Relaxed structures from a DFT study of these cases:
- bulk polar (Pca21) ZrO2; stress-free
- bulk rock-salt TiN; stress-free
- a shorted capacitor of polar (Pca21) ZrO2 (001) between Ti-ended TiN(111) electrodes; 8 cation planes thick, rock-salt TiN strained to fit the film, abrupt single-domain model

They can include metastable forms, forms that only their symmetry keeps from distorting, and reference structures, such as a clean host or a free molecule. Many lattices were held, and may come from another functional. Learned potentials proposed many of the starting structures, and made any amorphous part.

A periodic stack of film and electrode (30 N, 102 O, 40 Ti and 48 Zr atoms), relaxed in r2SCAN+rVV10 with its third lattice vector free:
220
Lattice="5.2694 0 0 0 15.1772 0 -1.4804 -6.1083 30.2136" pbc="T T T"
Zr 2.595 2.439 0.026
Zr 5.191 10.054 0.017
Zr 2.51 12.623 0.034
Zr 5.233 5.024 0.053
O 0.871 1.537 0.729
O 3.495 5.949 0.737
O 3.512 11.006 0.754
O 0.887 11.582 0.833
O 3.469 0.86 0.887
O 0.847 6.626 0.857
O 4.148 3.519 1.091
O 1.507 3.966 1.104
O 4.08 8.575 1.115
O 4.077 13.628 1.126
O 1.406 14.087 1.125
O 1.478 8.993 1.214
Zr 2.807 -0.164 2.537
Zr 0.188 2.528 2.493
Zr 2.823 4.968 2.495
Zr 0.189 7.665 2.542
Zr 2.825 10.002 2.51
Zr 0.179 12.677 2.51
O 1.946 1.541 3.234
O 4.599 5.937 3.207
O 4.587 0.873 3.27
O 1.96 6.627 3.263
O 4.595 10.998 3.262
O 1.963 11.682 3.263
O 3.862 3.562 3.697
O 1.228 3.925 3.707
O 3.871 8.629 3.753
O 1.248 9.015 3.779
O 3.876 13.662 3.754
O 1.227 14.039 3.753
Zr 2.503 2.573 5.031
Zr -0.131 4.94 5.028
Zr -0.134 -0.124 5.067
Zr 2.494 7.63 5.077
Zr -0.137 9.99 5.079
Zr 2.501 12.675 5.07
O 3.358 0.86 5.749
O 0.734 1.575 5.745
O 3.356 5.908 5.71
O 0.711 6.654 5.729
O 3.369 10.988 5.791
O 0.733 11.687 5.784
O 1.441 -1.119 6.313
O 4.077 3.548 6.263
O 1.443 3.952 6.275
O 4.07 8.611 6.325
O 1.431 9.016 6.325
O 4.076 13.671 6.314
Zr 2.824 -0.122 7.587
Zr 0.19 2.588 7.573
Zr 2.832 4.943 7.576
Zr 0.202 7.62 7.614
Zr 2.826 9.97 7.617
Zr 0.187 12.682 7.601
O 4.637 5.879 8.199
O 2.012 6.69 8.202
O 4.604 0.856 8.274
O 1.966 1.586 8.254
O 4.589 10.993 8.332
O 1.958 11.687 8.323
O 3.9 3.541 8.808
O 1.256 3.959 8.827
O 3.88 -1.503 8.861
O 1.247 -1.121 8.863
O 3.896 8.61 8.882
O 1.271 9.025 8.867
Zr -0.151 -0.134 10.118
Zr 2.496 2.596 10.089
Zr -0.157 4.948 10.128
Zr -0.134 9.956 10.148
Zr 2.501 12.687 10.132
Zr 2.479 7.615 10.161
O 3.264 5.823 10.616
O 0.625 6.757 10.612
O 3.339 0.848 10.817
O 0.722 1.569 10.765
O 3.39 11.013 10.898
O 0.751 11.673 10.898
O 4.019 3.511 11.332
O 4.076 -1.514 11.416
O 1.437 -1.133 11.413
O 1.414 3.944 11.356
O 4.055 8.617 11.426
O 1.396 9.054 11.412
Zr 0.173 2.557 12.581
Zr 2.841 4.94 12.635
Zr 0.198 -2.498 12.664
Zr 2.824 -0.117 12.654
Zr 0.216 7.582 12.663
Zr 2.828 9.972 12.669
O -0.487 5.696 12.851
O 2.129 6.851 12.89
O -0.653 0.797 13.32
O 1.902 1.527 13.359
O 4.587 11.019 13.505
O 1.948 11.664 13.53
O 3.935 3.411 13.847
O 1.244 3.894 13.849
O 3.9 -1.548 13.984
O 1.266 -1.131 13.974
O 3.924 8.632 13.951
O 1.352 9.074 13.955
O 3.111 5.602 14.862
Zr -0.214 4.922 14.989
O 0.441 6.913 15.018
Zr 2.461 7.496 15.072
Zr 2.463 -2.401 15.228
Zr -0.232 -0.126 15.188
Zr 2.44 2.622 15.151
Zr -0.116 9.88 15.179
O 3.233 0.806 15.702
O 0.665 1.447 16.138
O 3.786 11.243 16.226
O 1.337 4.042 16.324
O 1.142 11.443 16.28
O 3.968 3.421 16.365
O 1.165 -1.212 16.478
O 3.963 8.669 16.492
O 1.333 8.964 16.518
O 3.843 -1.372 16.641
O -0.561 5.596 17.044
O 2.08 6.622 17.031
Zr 0.192 7.375 17.348
Zr 2.274 0.302 17.441
Zr -0.113 -2.644 17.552
Zr 2.857 4.845 17.576
Zr 2.639 10.123 17.584
Zr 0.253 2.895 17.691
O 3.602 -3.263 18.909
O 0.993 10.598 18.94
O 0.933 1.323 18.992
O 3.771 3.111 19.043
O 1.135 4.381 19.021
O 0.867 -1.606 19.073
O 3.475 0.006 19.107
O 3.48 9.043 19.131
O 3.51 5.968 19.281
O 0.813 7.539 19.253
Ti 1.789 -3.139 20.317
Ti -0.861 -1.53 20.344
Ti -0.818 1.445 20.328
Ti -0.788 10.525 20.326
Ti 1.737 -0.092 20.382
Ti 1.881 2.965 20.392
Ti -0.8 4.516 20.427
Ti 1.79 5.992 20.426
Ti -0.924 7.517 20.422
Ti 1.744 9.046 20.392
N 0.043 -3.102 21.416
N 2.658 -1.598 21.433
N 2.691 10.554 21.442
N 0.014 -0.067 21.474
N 2.697 1.433 21.46
N 0.086 2.96 21.459
N 2.71 4.486 21.508
N 0.025 6.023 21.528
N 2.622 7.521 21.524
N 0.009 9.03 21.503
Ti 3.559 -3.11 22.603
Ti 0.911 -1.607 22.615
Ti 3.557 -0.071 22.621
Ti 0.916 1.439 22.642
Ti 0.905 10.552 22.648
Ti 3.573 2.961 22.669
Ti 0.933 4.481 22.687
Ti 3.562 5.994 22.711
Ti 0.9 7.525 22.686
Ti 3.542 9.048 22.664
N -0.839 -4.627 23.882
N 1.801 -3.114 23.857
N -0.839 -1.593 23.858
N 1.796 -0.072 23.867
N -0.841 1.452 23.886
N 1.803 2.966 23.897
N -0.83 4.484 23.924
N 1.798 6.01 23.934
N -0.845 7.529 23.933
N 1.787 9.043 23.916
Ti 2.683 -4.628 25.106
Ti 0.036 -3.107 25.094
Ti 2.663 -1.588 25.086
Ti 0.033 -0.054 25.088
Ti 2.657 1.452 25.12
Ti 0.049 2.968 25.135
Ti 2.669 4.487 25.164
Ti 0.039 6.008 25.185
Ti 2.679 7.537 25.17
Ti 0.04 9.038 25.17
N 0.934 -1.587 26.239
N 0.918 -4.612 26.327
N 3.573 -3.104 26.253
N 3.528 -0.075 26.28
N 0.887 1.451 26.307
N 3.532 2.962 26.335
N 3.547 9.049 26.344
N 0.948 4.502 26.354
N 3.584 5.992 26.397
N 0.919 7.541 26.373
Ti -0.794 -1.595 27.332
Ti -0.904 -4.574 27.445
Ti 1.841 -3.086 27.355
Ti 1.744 -0.069 27.392
Ti -0.889 1.422 27.431
Ti 1.738 2.948 27.445
Ti -0.782 4.423 27.428
Ti 1.834 6.054 27.423
Ti -0.815 7.543 27.486
Ti 1.825 9.082 27.49
O 0.057 -3.03 28.577
O 2.72 -1.585 28.557
O 2.619 -4.516 28.716
O -0.015 -0.091 28.667
O 2.533 1.411 28.662
O -0.057 2.838 28.762
Zr 1.01 1.467 30.185
Zr 3.652 8.993 30.204

A periodic stack of film and electrode (30 N, 102 O, 40 Ti and 48 Zr atoms), relaxed in r2SCAN+rVV10 with its third lattice vector free:
220
Lattice="5.2694 0 0 0 15.1772 0 0.8282 5.5406 30.3307" pbc="T T T"
O 3.388 6.065 0.66
O 0.752 6.685 0.65
O 3.43 11.159 0.743
O 3.461 1.06 0.831
O 0.797 1.591 0.764
O 0.826 11.694 0.822
O 1.384 4.033 1.093
O 4.02 8.721 1.077
O 4.016 3.695 1.248
O 1.381 9.054 1.226
O 4.038 13.764 1.235
O 1.404 14.169 1.237
Zr 0.12 2.607 2.44
Zr 2.728 5.035 2.448
Zr 0.089 7.718 2.435
Zr 2.751 10.149 2.424
Zr 0.141 12.766 2.508
Zr 2.774 15.169 2.511
O 4.479 6.052 3.215
O 1.845 6.701 3.204
O 4.508 1.013 3.332
O 1.869 1.626 3.298
O 4.508 11.124 3.265
O 1.88 11.755 3.311
O 1.133 4.01 3.698
O 3.765 8.743 3.673
O 1.12 9.064 3.732
O 3.756 3.691 3.76
O 3.8 13.802 3.787
O 1.163 14.138 3.788
Zr 2.438 2.666 5.031
Zr 5.053 5.023 4.988
Zr 2.424 7.731 4.973
Zr 5.074 10.095 5.007
Zr 2.437 12.796 5.058
Zr 5.076 15.145 5.065
O 0.665 6.705 5.742
O 0.69 1.635 5.839
O 3.302 6.048 5.762
O 3.312 11.114 5.786
O 0.677 11.768 5.816
O 3.323 16.185 5.85
O 4.015 8.726 6.244
O 4.026 3.674 6.308
O 1.38 4.028 6.284
O 1.387 9.081 6.264
O 4.019 13.796 6.342
O 1.388 14.151 6.346
Zr 2.749 5.031 7.546
Zr 5.368 7.714 7.519
Zr 2.732 10.102 7.538
Zr 5.379 2.662 7.58
Zr 5.391 12.79 7.594
Zr 2.753 15.16 7.608
O 4.497 6.045 8.325
O 1.867 6.707 8.277
O 4.506 11.107 8.297
O 1.862 1.642 8.386
O 1.869 11.774 8.357
O 4.498 16.185 8.406
O 3.785 8.732 8.783
O 1.146 9.079 8.788
O 3.785 3.671 8.864
O 1.157 4.023 8.852
O 3.799 13.798 8.896
O 1.16 14.155 8.899
Zr 2.436 7.714 10.048
Zr 2.434 2.665 10.14
Zr 5.05 5.009 10.11
Zr 5.076 10.104 10.059
Zr 2.415 12.811 10.147
Zr 5.064 15.148 10.171
O 0.666 6.7 10.8
O 3.301 11.109 10.803
O 3.303 6.05 10.884
O 0.667 11.771 10.905
O 0.691 16.814 10.947
O 3.324 16.188 10.974
O 4.013 8.743 11.3
O 1.38 9.069 11.302
O 4.019 3.663 11.433
O 1.38 4.019 11.414
O 4.01 13.791 11.458
O 1.382 14.163 11.467
Zr 5.339 7.695 12.55
Zr 2.707 10.121 12.553
Zr 5.385 2.643 12.702
Zr 2.744 5.028 12.67
Zr 5.396 12.792 12.71
Zr 2.777 15.16 12.742
O 4.494 6.041 13.408
O 1.816 6.695 13.356
O 4.462 11.115 13.358
O 1.887 11.79 13.404
O 4.536 16.155 13.54
O 1.873 16.817 13.558
O 3.722 8.747 13.805
O 1.088 9.071 13.804
O 3.805 3.637 14.003
O 1.166 4.043 13.979
O 3.84 13.774 14.042
O 1.205 14.184 14.041
Zr 2.365 7.784 15.091
Zr 5.001 10.025 15.105
Zr 4.947 5.022 15.241
Zr 2.344 12.775 15.262
Zr 5.054 15.052 15.343
Zr 2.37 17.941 15.285
O 3.241 6.073 15.792
O 0.608 11.754 15.762
O 0.731 6.558 16.133
O 3.37 11.222 16.142
O 3.679 16.466 16.139
O 3.974 8.586 16.273
O 1.34 9.197 16.277
O 1.077 16.53 16.315
O 1.047 3.917 16.497
O 3.694 3.85 16.647
O 3.725 13.853 16.566
O 1.147 13.954 16.677
Zr 2.223 5.41 17.433
Zr 4.892 12.357 17.472
Zr 2.489 15.347 17.596
Zr 5.008 17.584 17.623
Zr 5.538 8.06 17.713
Zr 2.915 9.72 17.714
O 0.755 6.396 18.94
O 3.318 17.228 18.878
O 3.437 11.36 18.956
O 0.713 3.584 19.082
O 3.316 5.074 19.108
O 0.786 12.616 19.098
Ti 4.304 6.575 20.232
Ti 1.678 8.112 20.229
Ti 4.322 9.629 20.238
Ti 1.692 11.166 20.25
Ti 4.213 15.727 20.177
Ti 1.68 17.158 20.174
Ti 1.543 5.007 20.32
Ti 4.289 12.664 20.346
Ti 1.599 14.143 20.286
Ti 4.214 18.755 20.282
N 2.516 6.572 21.348
N 5.134 17.206 21.343
N 5.102 5.081 21.404
N 5.183 8.103 21.37
N 2.566 9.633 21.377
N 5.178 11.156 21.373
N 2.517 12.664 21.392
N 5.143 14.2 21.355
N 2.503 15.689 21.382
N 2.473 18.706 21.39
Ti 3.397 8.122 22.531
Ti 0.774 9.627 22.528
Ti 3.415 14.195 22.536
Ti 0.735 15.682 22.544
Ti 0.727 18.724 22.547
Ti 3.392 5.08 22.552
Ti 0.738 6.599 22.57
Ti 3.413 11.131 22.59
Ti 0.791 12.667 22.6
Ti 3.331 17.211 22.583
N 1.627 5.064 23.789
N 4.256 6.597 23.79
N 1.646 8.113 23.782
N 4.287 9.615 23.797
N 1.651 11.125 23.792
N 4.28 12.68 23.799
N 1.637 14.197 23.807
N 4.267 15.7 23.79
N 1.611 17.207 23.79
N 4.25 18.728 23.793
Ti 5.118 5.058 25.026
Ti 2.524 6.603 25.009
Ti 5.176 8.152 25.031
Ti 2.492 9.616 25.044
Ti 5.156 11.157 25.023
Ti 2.504 12.659 25.026
Ti 2.539 15.662 25.027
Ti 5.163 17.199 25.006
Ti 2.496 18.747 25.023
Ti 5.118 14.188 25.058
N 0.76 6.603 26.081
N 3.391 17.206 26.083
N 3.433 11.149 26.201
N 0.8 12.66 26.199
N 3.363 5.075 26.275
N 3.371 8.107 26.263
N 0.759 9.599 26.255
N 3.387 14.211 26.264
N 0.728 15.7 26.269
N 0.733 18.737 26.273
Ti 1.597 5.135 27.335
Ti 4.269 6.556 27.333
Ti 1.685 11.096 27.306
Ti 4.334 12.71 27.303
Ti 1.623 17.252 27.334
Ti 4.229 18.667 27.341
Ti 4.292 9.672 27.388
Ti 1.645 14.143 27.384
Ti 1.552 8.028 27.493
Ti 4.15 15.786 27.512
O 5.257 11.312 28.441
O 2.623 12.511 28.432
O 5.841 6.528 28.504
O 3.189 17.303 28.506
O 2.356 9.635 28.612
O 4.999 14.182 28.608
O 5.575 16.845 28.647
O 2.962 6.99 28.653
O 1.745 19.359 29.029
O 4.38 19.654 29.021
O 4.978 8.902 29.076
O 2.36 14.936 29.053
Zr 3.356 8.174 30.274
Zr 5.856 10.52 30.266
Zr 3.224 13.306 30.255
Zr 5.991 15.662 30.266
Zr 3.308 18.393 30.294
Zr 5.943 20.623 30.294
